Cu2O3 (copper oxide) in Fdd2 by GGA-PBEsol → bulk modulus 110 GPa
K4InBr2Cl3 in C2/m by HSE06 hybrid DFT → density 2.599 g/cm³, mean distance to the nearest neighbour 3.190 Å, lattice constant a 14.52 Å, lattice constant b 6.507 Å, lattice constant c 10.26 Å, β of the conventional cell 134.9 °